Simulation summary

We ran r²SCAN+rVV10 on orthorhombic Bi2Se3 and found that its magnetization M is 0.0 μ_B/atom.
When the (10-10) surface of FeNiP in P-62m is calculated with r²SCAN, the surface energy is 1.6 J m⁻².
When the OsPr6Cs4I13(1 1 0) surface in C2/m is calculated with RPBE (remark: relaxed again to a b axis 6% longer than its try's), the N adsorption energy (RPBE) is -1.08 eV.
We ran r²SCAN on Ag15Cu8Cd(PO4)8 in P1 and found that its ΔH_f is -1.3 eV/atom.